DFT results

Compound & Space group & Method & Remark & Total energy with respect to the R3c structure [meV atom⁻¹] \\
\hline
BiAlO3 & P4mm & PBE & doubtful: it includes the strain energy of another functional's geometry & -5.66 \\
ScGaO3 & Pnma & MACE-MPA-0 (machine-learned potential) & - & 13.81 \\